When Cs3KPo2O6 (P-3m1) is calculated with r2SCAN+rVV10, the ab-plane effective electron mass is 1.0 m_0 and the electron effective mass me* along the c direction is 3.4 m_0.

We ran r2SCAN+rVV10 on Cs2RbInO3 (C2/m) and found that its electron effective mass along the b axis is 0.38 m_0, its electron effective mass along an axis tilted 5 degrees from [101] is 0.39 m_0 and its electron effective mass along an axis tilted 3 degrees from [101̄] is 0.55 m_0.

When Sr₃AlAs₃ (No. 64) is calculated with r2SCAN+rVV10, the electron effective mass me* along the c direction is 0.47 m_0, the electron effective mass along the b axis is 0.59 m_0 and the a-axis electron effective mass is 0.78 m_0.

We ran r²SCAN on Ca₂MgAl₂Si₃O₁₂ (No. 1) and found that its electron effective mass along an axis tilted 3 degrees from [111] is 0.43 m_0, its electron effective mass along an axis tilted 8 degrees from [011̄] is 0.48 m_0 and its conduction-band effective mass 26° off the bc-plane normal is 0.49 m_0.

We ran r2SCAN+rVV10 on Rb₂SiTeSe₂ (No. 12) and found that its electron effective mass at 20° from the normal to the ab plane is 0.67 m_0, its electron effective mass along the b axis is 0.73 m_0 and its effective electron mass at 20° to the a direction is 1.8 m_0.

When BaLa₂TeO₇ (No. 14) is calculated with r²SCAN, the electron effective mass along the b axis is 0.70 m_0, the electron effective mass at 6° from the normal to the ab plane is 0.78 m_0 and the effective electron mass at 6° to the a direction is 1.4 m_0.

When C5H12BrNO (P21/m) is calculated with r2SCAN+rVV10, the electron effective mass along the b axis is 0.88 m_0, the effective mass of electrons normal to the (100) plane is 1.2 m_0 and the electron effective mass me* along the c direction is 11 m_0.

We ran r2SCAN+rVV10 on Rb2AuI5 (I4mm) and found that its ab-plane effective electron mass is 0.17 m_0 and its electron effective mass me* along the c direction is 9.6 m_0.

We ran r2SCAN+rVV10 on C18H30F2O2P2 (P-1) and found that its effective electron mass at 5° to the a direction is 3.9 m_0 and its electron effective mass along an axis tilted 8 degrees from [011̄] is 21 m_0.

When RbNpCl4 (C2/c) is calculated with r2SCAN+rVV10, the electron effective mass me* along the c direction is 0.19 m_0, the effective mass of electrons normal to the (100) plane is 8.7 m_0 and the electron effective mass along the b axis is 9.8 m_0.

We ran r2SCAN+rVV10 on RbK₃Na₂Br₆ (No. 12) and found that its electron effective mass at 15° from the normal to the ab plane is 0.37 m_0 and its me* perpendicular to that axis is 0.38 m_0.

When LiSc2SbO6 (R3) is calculated with r²SCAN, the ab-plane effective electron mass is 0.87 m_0 and the electron effective mass me* along the c direction is 0.77 m_0.